formula	system	functional	remark	result
electron-impact ion-pair formation from gas-phase ReO2F3 giving ReOF3⁺ and O⁻	-	PBE0-D3(BJ)//ωB97X-D3(BJ)	not checked against measurements	thermochemical threshold Eth(0 K) 13.86 eV
Si(nPr)(OMe)3 adsorbed on Ru(0001), with a quarter layer of O in hcp hollows (2×2)	molecularly adsorbed at 0.57 per nm²	rev-vdW-DF2	not checked against measurements	E_slab+ads − E_slab − E_ads,free -1.30 eV
perovskite polymorph of BaZrO3	(110) film at +2% biaxial strain, space group Ibam, pseudocubic axes a ≤ b, single domain at 0 K and fixed strain	r²SCAN+rVV10 with PBEsol's Born charges and ε∞	not checked against measurements	ΔD/(ε0 ΔE) normal to the film between E = ±1 MV/cm 45.0; field-induced polarization perpendicular to the film at 1 MV/cm 3.90 μC cm⁻²; capacitive energy density at 1 MV/cm (E ⊥ film plane) 1.92 J/cm³
vacuum-separated HfO2 (011) slab containing 8 cation planes and constructed from the antipolar orthorhombic structure (space group Pbca)	indices defined for lattice constants 10.0, 5.2, 5.0 Å, nothing adsorbed	LDA on r²SCAN+rVV10 geometries	not checked against measurements	surface energy σ (mean of both faces) 2.1 J m⁻²; total energy relative to the bulk m-phase (P21/c) 612.9 meV per cation; relative energy of the parent bulk polymorph, referenced to bulk monoclinic P21/c 28.9 meV per cation; size of the vacuum-level shift from one face to the other 0.00 eV
BuOH adsorbed on bare W(110)	molecularly adsorbed at 0.88 per nm²	r²SCAN+rVV10	-	surface deformation energy 0.10 eV; deformation energy of the adsorbate 0.06 eV; adsorbate-surface interaction energy E_int at the adsorbed geometry -1.53 eV; nonlocal vdW term of the adsorption energy -0.47 eV
Ti-doped polar orthorhombic HfO2 (Pca2₁) with Ti on 6.25% of cation sites	(111) layer biaxially strained by -3%, one Hf30Ti2O64 quasirandom cell, no configurational averaging	DFT-r2SCAN	not checked against measurements	mean static dielectric constant at fixed strain 21.7; static dielectric constant normal to the film at fixed strain 24.2; ε∞ (mean) 4.87; long-axis (a) static dielectric constant, strain-clamped 19.2; clamped static relative permittivity along b 23.2; static k value along the polar c axis at fixed strain 22.6
bare Mo(110)	ordered monolayer of the carboxylic acid C12H24O2 (R-COOH → RCOO* + ½ H2, R = undecyl), 4.09 molecules per nm², 2 per cell	rev-vdW-DF2	not checked against measurements	work function of the bare surface 4.84 eV
elementary step Ir(CO)2* + * → Ir(CO)* + CO* on Ir(211)	-	optB88-vdW//rev-vdW-DF2	the same calculation in rev-vdW-DF2 missed its lab check	energy barrier for the surface reaction from the adsorbed initial state 0.06 eV
overlayer of CH species on the NiSi(010) slab terminated by both Ni and Si atoms (bulk axes b < a < c)	cell cross-section 1.16 nm^2	optB88-vdW//rev-vdW-DF2	not checked against measurements	average formation energy per adsorbate at a coverage of 0.9 nm⁻², relative to gas-phase CH4 and H2 0.87 eV; average formation energy per adsorbate at a coverage of 3.5 nm⁻², relative to gas-phase CH4 and H2 0.90 eV; average formation energy per adsorbate at a coverage of 5.2 nm⁻², relative to gas-phase CH4 and H2 1.06 eV; average formation energy per adsorbate at a coverage of 6.9 nm⁻², relative to gas-phase CH4 and H2 1.19 eV
gas-phase reaction RhCl(PF3)2 + CH3OH → Rh(CH3O)(PF3)2 + HCl	-	collision-limit rate theory on ωB97M-V//ωB97X-D3(BJ)	this method missed its lab check on rates; no saddle was found, and the real rate may be far lower	decadic logarithm of an upper limit on the probability that a collision results in reaction at 100 °C in the high-pressure limit -10.5; decadic logarithm of an upper limit on the probability that a collision results in reaction at 200 °C in the high-pressure limit -8.6; decadic logarithm of an upper limit on the probability that a collision results in reaction at 300 °C in the high-pressure limit -7.4; decadic logarithm of an upper limit on the probability that a collision results in reaction at 400 °C in the high-pressure limit -6.5
the gas-phase dissociation AsH2(OEt)⁻ → AsH2⁻ + OEt	-	ωB97M-V//ωB97X-D3(BJ)	not checked against measurements; a structure keeps a stray imaginary mode; the ion is at best metastable	energy change on dissociation at 0 K 1.20 eV
neutral Al atom interacting with a neutral Ga atom in vacuum	lowest state found, φ defined by V(r) = (Z_1Z_2e²/4πε_0r)φ(r)	scalar-relativistic r²SCAN	not checked against measurements	screening function at an interatomic distance of 0.5 Å 0.0685; screening function at an interatomic distance of 0.6 Å 0.0484; screening function at an interatomic distance of 0.7 Å 0.0333; screening function at an interatomic distance of 0.8 Å 0.0223; screening function at an interatomic distance of 0.9 Å 0.0153; screening function at an interatomic distance of 1 Å 0.0108